- PbIr (P6$_3$/mmc, no. 194): DFT (r2SCAN) lattice constant a 4.141 Å, lattice constant c 5.662 Å, density 15.78 g/cm³, mean distance to the nearest neighbour 2.778 Å, mean distance from Pb to its 6 nearest neighbours 2.778 Å [measured: a = 3.993, c = 5.566 Å (NiAs type, 298 K)]
- GaAlSb2 (P3m1), +1% uniaxial strain along [0001]: hybrid DFT (HSE06) lattice constant a 4.333 Å, lattice constant c 7.218 Å, density 4.813 g/cm³, mean distance to the nearest neighbour 2.665 Å, shortest distance from Al to its first shell of neighbours 2.665 Å, longest distance from Al to its first shell of neighbours 2.698 Å
- Sn$_2$GeSTe$_2$ (Cm, no. 8): DFT (PBEsol) lattice constant a 7.310 Å, lattice constant b 4.221 Å, lattice constant c 10.47 Å, density 6.142 g/cm³, mean distance to the nearest neighbour 2.880 Å, mean distance from Ge to its 6 nearest neighbours 2.889 Å
- Hg$_2$Li$_2$PSb (R3m, no. 160): DFT (r2SCAN) lattice constant a 4.536 Å, lattice constant c 22.22 Å, density 7.144 g/cm³, mean distance to the nearest neighbour 2.681 Å, shortest distance from Hg to its first shell of neighbours 2.617 Å, longest distance from Hg to its first shell of neighbours 3.156 Å
- Hg$_4$MgSTe$_4$ (I$\bar{4}$m2, no. 119): DFT (r2SCAN) lattice constant a 4.568 Å, lattice constant c 31.73 Å, density 6.867 g/cm³, mean distance to the nearest neighbour 2.757 Å, shortest distance from Te to its first shell of neighbours 2.789 Å, longest distance from Te to its first shell of neighbours 2.843 Å
- Cu2Ge (Fm-3m): DFT (r2SCAN) lattice constant a 5.620 Å, density 7.472 g/cm³, mean distance to the nearest neighbour 2.434 Å
- Al$_4$AgMg (C2/m, no. 12), +0.8% biaxial strain in the (001) plane: DFT (r2SCAN) lattice constant a 5.027 Å, lattice constant b 8.747 Å, lattice constant c 4.999 Å, density 3.858 g/cm³, mean distance to the nearest neighbour 2.850 Å, shortest distance from Al to its first shell of neighbours 2.836 Å
- ordered Zr$_{0.5}$Hf$_{0.5}$Se$_2$ (P2/m, no. 10): r2SCAN+rVV10 lattice constant a 6.195 Å, lattice constant b 3.769 Å, lattice constant c 6.530 Å, density 6.377 g/cm³, mean distance to the nearest neighbour 2.673 Å, mean distance from Hf to its 6 nearest neighbours 2.670 Å
- MoOBr$_2$I$_2$ (C2/m, no. 12), +1.5% biaxial strain in the (001) plane: r2SCAN+rVV10 lattice constant a 13.35 Å, lattice constant b 3.803 Å, lattice constant c 9.197 Å, density 5.115 g/cm³, mean distance to the nearest neighbour 2.363 Å, shortest distance from I to its first shell of neighbours 2.710 Å
- LiNbO3-type MgSiO$_3$, at 6 GPa: DFT (r2SCAN) lattice constant a 4.793 Å, lattice constant c 12.31 Å, density 4.085 g/cm³, mean distance to the nearest neighbour 1.793 Å, shortest distance from Si to its first shell of neighbours 1.747 Å, longest distance from Si to its first shell of neighbours 1.840 Å [measured: MgSiO3 (enstatite, Pbca) at ambient pressure: density 3.209 g/cm³ (298 K, given as specific gravity)]
- VSrO$_2$ (C2/m, no. 12): DFT (PBEsol) lattice constant a 5.604 Å, lattice constant b 3.313 Å, lattice constant c 5.603 Å, density 5.796 g/cm³, mean distance to the nearest neighbour 2.230 Å, β of the conventional cell 110.0 °
- Cs2AcLaSeS3 (Pm): DFT (r2SCAN) lattice constant a 7.699 Å, lattice constant b 4.447 Å, lattice constant c 8.577 Å, density 4.786 g/cm³, mean distance to the nearest neighbour 3.119 Å, β of the conventional cell 107.6 °
- Sc$_2$Y$_2$Se$_3$S (Pm, no. 6), -1% biaxial strain in the (001) plane: DFT (r2SCAN) lattice constant a 6.608 Å, lattice constant b 3.801 Å, lattice constant c 7.140 Å, density 5.227 g/cm³, mean distance to the nearest neighbour 2.672 Å, shortest distance from Y to its first shell of neighbours 2.743 Å
- NiB$_4$ (R$\bar{3}$m, no. 166), +1% biaxial strain in the (0001) plane: DFT (r2SCAN) lattice constant a 2.932 Å, lattice constant c 14.86 Å, density 4.588 g/cm³, mean distance to the nearest neighbour 1.753 Å, shortest distance from B to its first shell of neighbours 1.678 Å, longest distance from B to its first shell of neighbours 2.090 Å
- ScSbO$_4$ (P2$_1$/c, no. 14): DFT (r2SCAN) lattice constant a 5.707 Å, lattice constant b 4.730 Å, lattice constant c 5.655 Å, density 5.400 g/cm³, mean distance to the nearest neighbour 1.990 Å, β of the conventional cell 111.6 °
- Zn$_4$CdSe$_2$Te$_3$ (R3m, no. 160), +2% uniaxial strain along [1-100]: hybrid DFT (HSE06) lattice constant a 4.330 Å, lattice constant c 52.48 Å, density 5.421 g/cm³, mean distance to the nearest neighbour 2.578 Å, shortest distance from Te to its first shell of neighbours 2.645 Å, longest distance from Te to its first shell of neighbours 2.808 Å